DFT results

amorphous SiO2 surface bearing 4.1 OH groups per nm², reaction O-H* + Hf(MeCp)2Me(OMe) → O-Hf(MeCp)2Me* + MeOH (Hf(MeCp)2Me(OMe) = methoxo(methyl)bis(methylcyclopentadienyl)hafnium) at a full inhibitor layer of (dimethylamino)trimethylsilane (bound by SiMe3(NMe2) + H* → SiC3H9* + C2H7N; 2.8 per nm²), less one molecule per cell,, 1.45 nm² surface unit cell, gas-phase pressure of 10 Pa | transition-state theory on rev-vdW-DF2//r2SCAN+rVV10 (remark: not checked against measurements; one patch of a glass that a learned potential made; the separated products may be too high; the slab has a lower form; with estimated vibrations) | activation energy from the local Arrhenius slope for gaseous product desorption at 250 °C: 0.46 eV | decadic logarithm of the rate constant for release of the gaseous product from the surface in s⁻¹ at 250 °C: 12.3